Calculated properties

Q: What does r²SCAN give for Gd on Mg's site in MgZn7Se8 (space group F-43m) (an ordered alloy)?
A: The Bader charge on Gd for defect charge state q = +1 is 1.83 e.